Simulation summary

## CdPbO3 (space group R-3)
optB88-vdW results
E$_{form}$: -1.20 eV atom⁻¹

## Au$_{2}$HgSnS$_{3}$Te (space group Cm)
vdW-DF3-opt2 results
remark: doubtful: it includes the strain energy of another functional's geometry
E$_{form}$: -0.12 eV atom⁻¹

## CsCuC$_{2}$ (space group P4$_{2}$/mmc)
PBEsol results
E$_{form}$: 0.35 eV atom⁻¹

## In$_{2}$Mg (space group I4/mcm)
PBEsol results
E$_{form}$: -0.02 eV atom⁻¹

## TiCoCuAl (space group Pmmm)
LDA results
remark: doubtful: it includes the strain energy of another functional's geometry
E$_{form}$: -0.37 eV atom⁻¹

## In$_{3}$PSb$_{2}$ (space group P3m1)
PBEsol results
E$_{form}$: -0.07 eV atom⁻¹

## Cr5NiPt2N2 (space group I4/mmm)
PET-OMat-S (machine-learned potential) results
E$_{form}$: -0.33 eV atom⁻¹

## RuAu (space group P4/nmm)
OFR2 results
remark: doubtful: it includes the strain energy of another functional's geometry
E$_{form}$: 0.17 eV atom⁻¹